Computed values

Compound  Symmetry  Method  Remark  Result
C<sub>7</sub>H<sub>7</sub>BrO<sub>4</sub>  P-1  HLE17  -  calculated minimum vertical band gap 3.109 eV
HfMnAuRh  F-43m  SOGGA11  without LO-TO splitting  ω<sub>max</sub>(Γ) 165 cm⁻¹